First-principles data

formula & space group & theory & r²SCAN-calculated μ_0M_s [T] \\
\hline
Mn$_{2}$GaPo & P4/nmm, #129 & DFT (r2SCAN) & 0.00 \\
beta-FeB & Pnma & DFT (r2SCAN) & 0.00 \\